HISS run on Ag5Pd7 (Pmm2) finished: density of states within about 0.4 eV of the Fermi level = 0.418 states/eV per atom
vdW-DF run on C2Ge5Si5 (P1), V_C⁰ defect (next to 1 Ge and 3 Si), 24-atom cell finished: density of states within about 0.4 eV of the Fermi level = 0.188 states/eV per atom
PBEsol run on AgPdY2 (Fm-3m), Au_Ag defect, 1 in 8 finished: density of states within about 0.4 eV of the Fermi level = 0.716 states/eV per atom
HSE06 run on Fe2SiGe (P4/mmm) (remark: doubtful) finished: density of states within about 0.4 eV of the Fermi level = 0.094 states/eV per atom
r2SCAN run on CaIrLaSr2 (P4/mmm), Au_Ir defect, 1 in 6 finished: density of states within about 0.4 eV of the Fermi level = 0.811 states/eV per atom
r2SCAN run on Al8Mo2Ti (Cm), Ta_Ti defect, 1 in 5 finished: density of states within about 0.4 eV of the Fermi level = 0.379 states/eV per atom
PBEsol run on pyroxene-type FeGeO3 finished: density of states within about 0.4 eV of the Fermi level = 0.190 states/eV per atom, spin polarisation near the Fermi level = -95.10 %, largest spin moment on one atom = 3.450 μB
HSE06 run on Ga3Sc4Si (Pmm2), Sb_Si defect, 1 in 4 finished: density of states within about 0.4 eV of the Fermi level = 0.532 states/eV per atom